DFT results

| Compound | Space group | Case | Functional | Result |
|---|---|---|---|---|
| yttrium tritelluride (YTe3) | Cmcm | - | r2SCAN+rVV10 | atomic volume 30 Å³/atom |
| TlPdPS4 | P42/mcm | element: Tl | a learned potential, harmonic, on a structure that the potential relaxed and DFT didn't | lowest Γ-point optical phonon frequency from a machine-learned potential (negative if imaginary) 25 1/cm; maximum phonon frequency at Γ from a machine-learned interatomic potential (no NAC) 622 1/cm; minimum phonon frequency over cell-doubling q-points with a machine-learned interatomic potential (negative values denote imaginary frequencies) -11 1/cm; highest phonon wavenumber calculated with a machine-learning force field 625 1/cm |
| Y4CI5 | C2/m | - | r2SCAN+rVV10 | volumetric mass density 5.48 g/cm3; energy relative to competing phases -13 meV/atom; E_coh per atom 4.56 eV atom⁻¹; density of states at the Fermi energy 0.44 per eV per atom |
| NaAgPb5 | P4/mmm | - | anisotropic Eliashberg theory in PBEsol | superconducting transition temperature from anisotropic Eliashberg theory 0.9 K |
| M-yttrium orthotantalate | C2/c | - | r2SCAN+rVV10 | frequency of the lowest-lying optical mode 117 1/cm; maximum zone-center phonon frequency with LO-TO splitting 839 1/cm; combined spectral width of the hyperbolic regions 549 1/cm; frequency of the softest polar mode 166 1/cm |
| NaBi2InO6 | P21 | - | r2SCAN | modulus of elasticity in shear 52 GPa; E-modulus 133 GPa |
| OsSiTe | Pmn21 | - | r2SCAN | enthalpy of formation -0.1 eV atom⁻¹ |
| barium dihydride (BaH2) | P4/nmm | - | r2SCAN+rVV10 | pressure derivative of the average refractive index (dn/dP) 18.20 10⁻³ per GPa; highest photoelastic stress coefficient 3.87 per TPa; maximum acousto-optical figure of merit n⁶p²/(ρv³) for longitudinal sound waves 8.70 10⁻¹⁵ s³/kg |
| Sb2SeCl | R-3m | temperature: 300 | a constant relaxation time in r2SCAN with spin-orbit coupling | S (undoped, T = 300 K) -61 μV K⁻¹ |
| Li2CdBr4 | Pmn21 | - | r2SCAN | ion-clamped dielectric constant 3.04 |
| HgSbF3 | R3m | - | HSE06 with spin-orbit coupling | overall single-axis fraction of the CBM spin texture (HSE06) 34 %; difference between the minimum direct gap and the fundamental gap (HSE06+SOC) 0.00 eV; valley splitting at the valence band maximum (HSE06) 0.000 meV |
| RbSeO2F | P212121 | - | r2SCAN | net magnetic moment μ 0.0 μB per atom |